Calculated properties

formula	symmetry	case	method	remark	conduction band minimum below the vacuum level [eV]	measured
4H-Ge	P63/mmc	(0001) surface, 19.7 Å film, hydrogen-capped	DFT (PBE)	-	3.98	-
Sn2SSe3	P21/m	sheet, 3 layers	r2SCAN+D3(BJ)	doubtful	5.31	-
(11-20) ZnCd2Te3 surface	P3m1, no. 156	9.1 Å thick film	DFT (PBE)	-	3.84	-
CdHgS2	P3m1	(11-20) surface, 6.2 Å film	rev-vdW-DF2	-	4.59	-
Pt2SnS2Se4	-	nanosheet	DFT (r2SCAN)	-	4.34	-
(1 1 0) InN surface	F-43m, no. 216	7.1 Å thick film	revPBE+D3(BJ)	-	4.45	InN (P63mc): electron affinity = 5.8 eV (approximate value)
(11-20) AlYO3 surface	R-3c, no. 167	10.6 Å thick film	DFT (PBE)	-	2.46	-
ordered Sn0.5Si0.25Ge0.25SeS	-	nanosheet	PBEsol+D3(BJ)	-	5.56	-